DFT results

1. Tb4FeGa12 in Im-3m, (100) surface, terminated by FeGa8 over Ga: r²SCAN work function 4.2 eV
2. Co3Ga in Pmmn, (001) surface, ending in CoGa over 2 Co: r²SCAN work function 4.8 eV
3. NbN in I41md, (001) surface, ending in N over Nb: r²SCAN work function 5.3 eV; vs expt.: NbN (phase not stated): work function = 3.92 eV
4. ScNiCuSi2 in I-4m2, (001) surface, terminated by Si over NiCu: r²SCAN work function 4.6 eV